Computed values

Crystal; Symmetry; Functional; Remark; E_f [eV per atom]; measured
Zn₇S₅Se₂; R3m, No. 160; GGA-PBE; -; -0.83; -
Cr₄GaB₂C; P6₃/mmc, No. 194; GGA-PBE; -; -0.04; -
Sc₃YAl₂N₆; Cm, No. 8; DFT-LDA; doubtful: it includes the strain energy of another functional's geometry; -1.81; -
La₃Al₂GaO₉; P3̄m1, No. 164; MACE-MPA-0 (machine-learned potential); -; -3.23; -
NbReSe₄; P6̄m2, No. 187; DFT-LDA; doubtful: it includes the strain energy of another functional's geometry; -0.52; -
Ag₃Cu₃Sn₂; Pmm2, No. 25; SCAN; doubtful: it includes the strain energy of another functional's geometry; 0.09; -
VW₃Ge₄Si₄; Imm2, No. 44; MACE-MPA-0 (machine-learned potential); -; -0.19; -
TiTaSi₂; R3̄m, No. 166; GGA-PBEsol; -; -0.31; -
BaPbZrHfO₆; Pmm2, No. 25; GGA-PBEsol; -; -3.04; -
Ti₄Mn₂Ag₃O₁₃; C2/m, No. 12; PBE+U; -; -2.38; -
cubic lithium bismuthide; Fm3̄m, No. 225; GGA-PBEsol; -; -0.57; formation enthalpy -55.5 kcal/mol (298 K)
HfSnO₄; P4̄m2, No. 115; LAK; doubtful: it includes the strain energy of another functional's geometry; -2.85; -
ordered InP₀.₂₅Sb₀.₇₅; Amm2, No. 38; GGA-PBE; -; -0.11; -
K₂NaNb₃Se₉; P3m1, No. 156; GGA-PBE; -; -0.75; -
PtNiSi₃; P3m1, No. 156; GGA-PBEsol; -; -0.34; -
BaSnTi₂O₆; P4mm, No. 99; WC; doubtful: it includes the strain energy of another functional's geometry; -2.94; -